First-principles data

We ran HSE06 on Sr2FeAuP2 [No. 187] (remark: not the ground state; doubtful: the run may have ended in a false, metastable or unconverged electronic or spin state) and found that its wavenumber of the lowest-lying optical phonon at the Brillouin zone centre (negative if imaginary) is -240.2 1/cm.

We ran HSE06 on Sc4AsSe3 [No. 65] ((001) biaxial strain, ε = +3%) and found that its wavenumber of the lowest-lying optical phonon at the Brillouin zone centre (negative if imaginary) is 77.30 1/cm.

We ran PBEsol on As4SiS8 [No. 216] (pressure: 0.5 GPa) and found that its wavenumber of the lowest-lying optical phonon at the Brillouin zone centre (negative if imaginary) is 64.07 1/cm, its one-third of the trace of the high-frequency dielectric tensor is 11.43, its n_avg (long-wavelength limit, mean over directions) is 3.381 and its refractive index difference ne − no is 0.000.

We ran r2SCAN on PbSiGe2 [C2/m] and found that its wavenumber of the lowest-lying optical phonon at the Brillouin zone centre (negative if imaginary) is 33.91 1/cm.